crystal; space group; case; method; remark; highest Γ-point phonon frequency [cm-1]
HfMoN2; #187; -; PBEsol; without LO-TO splitting; 551
TaGaN2; #156; -; MACE-MPA-0 (machine-learned potential); without LO-TO splitting; 601
GaAl2Sb3; #156; -; PBEsol; without LO-TO splitting; 322
Al4PSb3; #160; -; PBEsol; without LO-TO splitting; 414
InGaN2; P-4m2; -; PBEsol; without LO-TO splitting; 611
D022 TaAl3; #139; (110) plane strained biaxially by -1.2%; PBEsol; without LO-TO splitting; 382
B2 RhAl; #221; -; LDA; without LO-TO splitting; 287
merenskyite (PdTe2); -; (0001) plane strained biaxially by +2.4%; r²SCAN; without LO-TO splitting; 168